S-covered Ni(111) at a coverage of 14.4 S atoms/nm², starting from the clean surface, 0.62 nm² cell by RPBE//r2SCAN+rVV10 (remark: a rebuilt layer, which a real surface needn't reach; its electronic state is in doubt; r2SCAN+rVV10 missed its lab check on level shifts) => ΔΦ relative to the unmodified surface 0.01 eV